DFT results

| crystal | space group | case | functional | average DOS within approximately ±0.4 eV of the Fermi level [states/eV per atom] |
|---|---|---|---|---|
| TiPtSe3Te | Cm | - | rev-vdW-DF2 | 0.511 |
| V6WMo | Amm2 | - | r2SCAN+SOC | 1.235 |
| TiMo5Ge2 | P-4m2 | neutral antisite germanium on the molybdenum sublattice (GeMo) (next to 2 Ti), 32 atoms per supercell | GGA-PBEsol | 0.511 |
| CaAu2Al | Pnma | - | vdW-DF2 | 0.361 |
| CaCu4SbAs | Cmmm | - | HSE06 | 0.136 |
| Mg4RhCu3 | P4/mmm | neutral antisite magnesium on the copper sublattice (MgCu) (site 3 of 3), 32 atoms per supercell | HSE06 | 0.331 |
| Ti3Ge | I4/mmm | aluminum incorporated on the germanium sublattice (AlGe), substituted fraction x = 1/9 | HSE06 | 0.643 |
| NbWIrO9 | P3 | neutral H interstitial, 36-atom cell | HSE06 | 0.246 |